At the PBEsol level, ordered Cd0.5Hg0.5Te (#8) (Cm order with 56% unlike pairs) shows an E_f of -0.26 eV per atom.
At the LDA level, ordered W0.5Mo0.5Se2 (#187) (remark: doubtful: it includes the strain energy of another functional's geometry) shows an E_f of -0.67 eV per atom.